| Formula | Space group | System | experimental value | Functional | Result |
|---|---|---|---|---|---|
| InCu₂Ca | Pmma | (001)-oriented surface, film 14.3 angstroms in thickness | - | MGGAC | near-Fermi-level density of states (DOS, window half-width ≈ 0.2 eV) 0.500 states/eV per atom |
| A-type yttrium oxide | P3̄m1 | - | Y2O3 (cubic, Ia-3): band gap = 5.6 eV | rev-vdW-DF2 | calculated largest eigenvalue gap in the neighborhood of the Fermi level 4.159 eV; calculated electronic gap between occupied and empty levels 4.159 eV |
| Y₂MgF₈ | C2/m | (001)-oriented surface, film 12.9 angstroms in thickness | - | DFT (PBEsol) | VBM depth below vacuum 7.95 eV |
| GaZn₃Sr₃ | P1̄ | - | - | HISS | near-Fermi-level density of states (DOS, window half-width ≈ 0.4 eV) 0.522 states/eV per atom |
| AuNiPd₂ | P4/mmm | (110)-oriented surface, film 5.9 angstroms in thickness | - | GAM | net magnetization 0.36 μB per atom |
| Cr₃Cu₂SbSe₈ | R3̄m | neutral hydrogen interstitial, 28-site supercell, all Δμ = 0 relative to the elemental phases | - | DFT (PBEsol) | defect formation energy 0.64 eV |
| Sn₆Cu₂Au₃Co | C2/m | (100)-oriented surface, film 19.4 angstroms in thickness | - | DFT (PBEsol) | specific surface energy 0.99 J/m^2 |
| TaHfVC₃ | I4mm | - | - | DFT (PBEsol) | near-Fermi-level density of states (DOS, window half-width ≈ 0.2 eV) 0.467 states/eV per atom; G_VRH 206.4 GPa; VRH-averaged elastic modulus E 501.5 GPa; elastic stiffness c11 559.6 GPa; elastic stiffness c12 202.3 GPa; elastic stiffness c13 118.7 GPa |
| Ga₂Ni₃Ba | P1̄ | rubidium replacing barium, 1 in every 4 substituted | - | r2SCAN meta-GGA | near-Fermi-level density of states (DOS, window half-width ≈ 0.4 eV) 0.663 states/eV per atom |
| Ni₄CaGe₆ | I4̄2m | (001)-oriented surface, film 8.7 angstroms in thickness | - | r2SCAN+SOC | near-Fermi-level density of states (DOS, window half-width ≈ 0.2 eV) 0.410 states/eV per atom |
| Ni₂IrHfGe₂ | P4mm | - | - | HSE06 hybrid DFT | near-Fermi-level density of states (DOS, window half-width ≈ 0.4 eV) 0.474 states/eV per atom |
| Zn₅Au₂Ir | Fmmm | - | - | DFT (PBEsol) | volume per atom 14.4 Å^3/atom |